intermetallic Ca8Pd3Pt2 [Cmmm]; r²SCAN; free-carrier plasma frequency: 2.48 eV; rms electron group velocity at E_F: 4.21 ×10⁵ m/s; ρλ: 35.9 ×10⁻¹⁶ Ω m²; lowest free-carrier plasma energy: 2.27 eV; ω_p,max: 2.63 eV; ρ × λ (best axis): 32.8 ×10⁻¹⁶ Ω m²
Sc3Co4P4 (scandium cobalt phosphide) [Immm]; r²SCAN; free-carrier plasma frequency: 1.62 eV; rms electron group velocity at E_F: 1.91 ×10⁵ m/s; ρλ: 39.3 ×10⁻¹⁶ Ω m²; lowest free-carrier plasma energy: 0.78 eV; ω_p,max: 2.11 eV; ρ × λ (best axis): 25.7 ×10⁻¹⁶ Ω m²
Cr3PtP4 (chromium platinum phosphide) [Pm]; r²SCAN; free-carrier plasma frequency: 2.13 eV; rms electron group velocity at E_F: 2.47 ×10⁵ m/s; ρλ: 28.4 ×10⁻¹⁶ Ω m²; lowest free-carrier plasma energy: 1.61 eV; ω_p,max: 2.64 eV; ρ × λ (best axis): 18.3 ×10⁻¹⁶ Ω m²
intermetallic Hf4VIn3 [P4/mmm]; r²SCAN; free-carrier plasma frequency: 3.13 eV; rms electron group velocity at E_F: 3.15 ×10⁵ m/s; ρλ: 17.9 ×10⁻¹⁶ Ω m²; lowest free-carrier plasma energy: 2.11 eV; ω_p,max: 3.52 eV; ρ × λ (best axis): 14.3 ×10⁻¹⁶ Ω m²
La12Al5Sn [Immm]; r²SCAN; free-carrier plasma frequency: 1.25 eV; rms electron group velocity at E_F: 1.54 ×10⁵ m/s; ρλ: 52.5 ×10⁻¹⁶ Ω m²; lowest free-carrier plasma energy: 1.15 eV; ω_p,max: 1.32 eV; ρ × λ (best axis): 46.0 ×10⁻¹⁶ Ω m²
Y5Si2Sb [I4/mcm]; r²SCAN; free-carrier plasma frequency: 1.91 eV; rms electron group velocity at E_F: 2.29 ×10⁵ m/s; ρλ: 33.0 ×10⁻¹⁶ Ω m²; lowest free-carrier plasma energy: 1.84 eV; ω_p,max: 2.05 eV; ρ × λ (best axis): 28.5 ×10⁻¹⁶ Ω m²
intermetallic CaYRh2 [P4/mmm]; r²SCAN; free-carrier plasma frequency: 5.73 eV; rms electron group velocity at E_F: 8.41 ×10⁵ m/s; ρλ: 12.8 ×10⁻¹⁶ Ω m²; lowest free-carrier plasma energy: 5.59 eV; ω_p,max: 5.80 eV; ρ × λ (best axis): 12.5 ×10⁻¹⁶ Ω m²
intermetallic In3Sn [I4/mmm]; r²SCAN; free-carrier plasma frequency: 9.34 eV; rms electron group velocity at E_F: 13.8 ×10⁵ m/s; ρλ: 8.19 ×10⁻¹⁶ Ω m²; lowest free-carrier plasma energy: 8.97 eV; ω_p,max: 10.04 eV; ρ × λ (best axis): 7.25 ×10⁻¹⁶ Ω m²
intermetallic NiRhPdGa [F-43m]; r²SCAN; free-carrier plasma frequency: 4.43 eV; rms electron group velocity at E_F: 3.06 ×10⁵ m/s; ρλ: 11.3 ×10⁻¹⁶ Ω m²; current spin polarization: 55 %
anti-ThCr2Si2-type Ho2BiO2; r²SCAN; free-carrier plasma frequency: 4.88 eV; rms electron group velocity at E_F: 12.6 ×10⁵ m/s; ρλ: 26.0 ×10⁻¹⁶ Ω m²; lowest free-carrier plasma energy: 0.28 eV; ω_p,max: 5.98 eV; ρ × λ (best axis): 17.3 ×10⁻¹⁶ Ω m²
Li3Pd4Ga2 [P-3m1]; r²SCAN; free-carrier plasma frequency: 6.08 eV; rms electron group velocity at E_F: 8.85 ×10⁵ m/s; ρλ: 12.3 ×10⁻¹⁶ Ω m²; lowest free-carrier plasma energy: 5.37 eV; ω_p,max: 6.40 eV; ρ × λ (best axis): 11.3 ×10⁻¹⁶ Ω m²
CoPd2Se4 (cobalt palladium selenide) [Imma]; r²SCAN; free-carrier plasma frequency: 2.85 eV; rms electron group velocity at E_F: 3.83 ×10⁵ m/s; ρλ: 24.5 ×10⁻¹⁶ Ω m²; lowest free-carrier plasma energy: 2.67 eV; ω_p,max: 3.08 eV; ρ × λ (best axis): 22.1 ×10⁻¹⁶ Ω m²
MoRh6Pd [P4/mmm]; r²SCAN; free-carrier plasma frequency: 5.81 eV; rms electron group velocity at E_F: 4.41 ×10⁵ m/s; ρλ: 6.93 ×10⁻¹⁶ Ω m²; lowest free-carrier plasma energy: 5.06 eV; ω_p,max: 6.15 eV; ρ × λ (best axis): 6.27 ×10⁻¹⁶ Ω m²
ZrNiRhAu [Pmmm]; r²SCAN; free-carrier plasma frequency: 2.60 eV; rms electron group velocity at E_F: 5.18 ×10⁵ m/s; ρλ: 45.7 ×10⁻¹⁶ Ω m²; lowest free-carrier plasma energy: 2.42 eV; ω_p,max: 2.80 eV; ρ × λ (best axis): 41.4 ×10⁻¹⁶ Ω m²
Ce2CuGe6 [Amm2]; r²SCAN; free-carrier plasma frequency: 2.65 eV; rms electron group velocity at E_F: 3.51 ×10⁵ m/s; ρλ: 29.4 ×10⁻¹⁶ Ω m²; lowest free-carrier plasma energy: 1.76 eV; ω_p,max: 3.08 eV; ρ × λ (best axis): 22.2 ×10⁻¹⁶ Ω m²
intermetallic Fe2Pd6Pt [P21/c]; r²SCAN; free-carrier plasma frequency: 3.61 eV; rms electron group velocity at E_F: 3.60 ×10⁵ m/s; ρλ: 18.0 ×10⁻¹⁶ Ω m²; lowest free-carrier plasma energy: 3.16 eV; ω_p,max: 4.22 eV; ρ × λ (best axis): 14.0 ×10⁻¹⁶ Ω m²